## Ca5Ag4Zn (space group P4/mmm)
r2SCAN results
formation energy: -0.27 eV/atom

## tetragonal AgLaSb2 (space group No. 129)
MACE-MPA-0 (machine-learned potential) results
formation energy: -0.76 eV/atom

## monoclinic Al3Ca2Ir2 (space group No. 12)
HSE06 results
remark: doubtful: it includes the strain energy of another functional's geometry
formation energy: -0.77 eV/atom

## cubic AlCoCuIr (space group No. 216)
vdW-DF results
remark: doubtful: it includes the strain energy of another functional's geometry
formation energy: -0.25 eV/atom

## cubic CrMn4Ti3 (space group No. 229)
LDA results
remark: doubtful: it includes the strain energy of another functional's geometry
formation energy: -0.25 eV/atom

## tetragonal GaMo2W (space group No. 131)
PBEsol results
formation energy: -0.13 eV/atom

## monoclinic Mo4Pd5Pt3 (space group No. 5)
SevenNet-0 (machine-learned potential) results
formation energy: -0.27 eV/atom

## cubic As3BiLi4Mg4 (space group No. 215)
PBEsol+D3 results
formation energy: -0.68 eV/atom

## tetragonal ordered NbW0.2Mo0.8 (space group No. 123)
r2SCAN results
formation energy: -0.11 eV/atom

## trigonal Bi5GePt3 (space group No. 157)
PET-OMAD-S (machine-learned potential) results
formation energy: -0.24 eV/atom

## tetragonal Al2Pd5Pt (space group No. 139)
PBEsol results
formation energy: -0.65 eV/atom

## tetragonal CHf2N (space group No. 129)
r2SCAN results
formation energy: -1.57 eV/atom

## trigonal ordered Mg0.5Hg0.5Te (space group No. 156)
r2SCAN results
formation energy: -0.61 eV/atom

## tetragonal FeIr2Ti3 (space group No. 123)
PET-OMat-S (machine-learned potential) results
formation energy: -0.71 eV/atom

## Ba12AlZn2 (space group I4/m)
HSE06 results
formation energy: -0.07 eV/atom

## orthorhombic CoK2Pd2S4 (space group No. 69)
r2SCAN results
formation energy: -0.84 eV/atom

## kusachiite (copper bismuth oxide)
r2SCAN results
remark: not the ground state
formation energy: -1.16 eV/atom

## triclinic HfS12Sn2Ti2Zr (space group No. 1)
PET-OMat-S+D3(BJ) (machine-learned potential) results
formation energy: -1.17 eV/atom

## orthorhombic Al6Co4NiRh (space group No. 44)
PBEsol results
formation energy: -0.68 eV/atom

## rhombohedral ordered Sn0.25Ge0.75 (space group No. 148)
BLYP results
remark: doubtful: it includes the strain energy of another functional's geometry
formation energy: 0.24 eV/atom

## monoclinic O3OsSr (space group No. 12)
PBEsol results
formation energy: -1.86 eV/atom

## monoclinic Al2Ga3InP6 (space group No. 5)
WC results
remark: doubtful: it includes the strain energy of another functional's geometry
formation energy: -0.42 eV/atom

## monoclinic MoNbSe8TaW (space group No. 6)
PET-MAD-S 1.6 (machine-learned potential) results
remark: doubtful: it includes the strain energy of another functional's geometry
formation energy: -0.81 eV/atom

## monoclinic ordered Sn0.25Ge0.75C (space group No. 8)
r2SCAN results
formation energy: 0.61 eV/atom

## Sc6PtS2 (space group P-62m)
MS0 results
formation energy: -1.03 eV/atom

## rhombohedral AuIn4Ni2 (space group No. 166)
r2SCAN results
formation energy: -0.17 eV/atom

## monoclinic CuNi2Te6 (space group No. 12)
rVV10 results
formation energy: -0.11 eV/atom

## cubic Ba2BiO6Sn (space group No. 225)
MACE-MPA-0 (machine-learned potential) results
formation energy: -2.13 eV/atom

## tetragonal AgIn5 (space group No. 123)
r2SCAN+rVV10 results
formation energy: 0.01 eV/atom

## Ru5NiPt2 (space group C2/m)
r2SCAN results
formation energy: 0.12 eV/atom

## tetragonal CuNb6Ni (space group No. 139)
HSE06 results
remark: doubtful: it includes the strain energy of another functional's geometry
formation energy: 0.05 eV/atom

## monoclinic Se10Sn2Ti2Zr (space group No. 12), 2D slab, 1 layer
rVV10 results
formation energy: -0.68 eV/atom